Computed values

According to HSE06 hybrid DFT, YCo2Sn in Fm-3m (remark: doubtful) has an enthalpy of formation of -0.48 eV atom⁻¹.